According to r²SCAN+rVV10, Pt₃AuSb₈ (space group R3̄) has a compression modulus of 111 GPa.

At the G0W0@r²SCAN, with the vacuum from r²SCAN level, the Cs₃BS₃(102̄) surface (space group P2₁/c) shows an EA (G0W0) of 0.27 eV and a G0W0 ionization potential of the most stable surface of 4.87 eV.

At the r²SCAN+U level, Mo₇Si₁₅O₄₁(BO₃)(PO₄) (space group P1) (remark: the magnetic order is undecided) shows a magnetic moment of 0.14 μB per atom.

At the r²SCAN level, Dy₃Ni₇B₂ (space group P6₃/mmc) shows a shear elastic modulus of 75 GPa and a Young's modulus (Y) of 193 GPa.

According to r²SCAN+rVV10, the SiTe₄O₄F₂₀(110) surface (space group I4̄) has a γ_surf of 0.06 J m⁻².

According to r²SCAN, the Mn₃N₄(121) surface (space group Pnma) has a γ_surf of 1.61 J m⁻².

At the r²SCAN level, TaMnAl5Si (space group P4/mmm) shows a largest atom-resolved magnetic moment of 2.51 Bohr magnetons, a magnetisation μ_0M of 0.21 T, an unsigned degree of spin polarisation at E_F of 38 % and an energy change from FM to the most stable non-FM ordering of 34 meV per magnetic atom.

According to r²SCAN, Li₂CaSn₂Te₄ (space group R3̄m) has a magnetic moment of 0.00 μB per atom.

According to r²SCAN, the (21-31) surface of Na3Ge5TaO14 (space group P321) (remark: perhaps lowered by a distortion) has a γ_surf of 1.13 J m⁻².

According to r²SCAN, MgFe₂Rh₄Hg₂H (space group I4/mmm) has a magnetic moment of 0.00 μB per atom.

At the HSE06+D3 level, CuBTe₂ (space group Pna2₁) shows a magnetic moment of 0.00 μB per atom.

At the r²SCAN level, CaMg₂F₆ (space group P3̄1m) shows a volume per atom of 12.5 Å³/atom.

At the HSE06 level, PbO (space group Cmcm) shows a theoretical bandgap of 2.65 eV. When PbO (phase not stated) is measured, the band gap is 1.9 eV (298 K).

According to r²SCAN, BaMg9Pt2 (space group I41/amd) has a volume per atom of 22.2 Å³/atom.

At the r²SCAN level, a H interstitial (Hᵢ) in Mn₂Rh₃Bi (space group P3̄m1) shows a H binding energy (one added atom) of -0.35 eV, a ΔV on adding one H atom of 1.3 Å3, a difference in total cell magnetic moment (with minus without one interstitial H atom) of -4.06 Bohr magnetons and a loss of net moment upon insertion of a single hydrogen atom of 4.06 Bohr magnetons.

At the r²SCAN level, Zr₂TiNi₂ (space group Pnnm) shows a magnetic moment of 0.00 μB per atom.

At the HSEsol level, MgB₂Se₄ (space group I4̄) shows a theoretical minimum direct band gap of 3.41 eV, a theoretical band-gap energy (incl. SOC) of 3.34 eV, a crystal density of 4.51 g/cm^3 and a decomposition energy ΔE_d (compound minus competing phases) of 58 meV per atom.

According to r²SCAN, ZnHf₂O₅ (space group Cmcm) has a volume per atom of 13.4 Å³/atom.

According to r²SCAN, IrCuGa₂ (space group Cmme) has a magnetic moment of 0.00 μB per atom.

At the r²SCAN level, the (211) surface of Ba4HfTi3O12 (space group I4mm) shows a γ_surf of 1.08 J m⁻².

According to r²SCAN, PtGaSi (space group R3̄m) has an E_f of -0.54 eV per atom.

At the r²SCAN level, MgO (space group R3̄m) shows a compression modulus of 165 GPa. As measured, MgO (periclase, Fm-3m) has a bulk modulus of 160 GPa (isothermal).

At the r²SCANh level, Cu₁₆B₁₆PoS₃₁ (space group P2) shows a theoretical bandgap of 2.31 eV.

At the HSE06 level, Nd₂MgHfO₆ (space group P2₁/c) (remark: 4f levels left out) shows a theoretical minimum direct band gap of 6.25 eV.